Simulation summary

Compound & Case & Method & E(ε) − E(0) [meV per atom] & Mean in-plane normal stress in the tension-positive convention [GPa] \\
\hline
alpha-LiAlO$_2$ & +1.6% biaxial (11$\bar{2}$0) strain at constant perpendicular cell length & DFT (r2SCAN) & 4.286 & 5.854 \\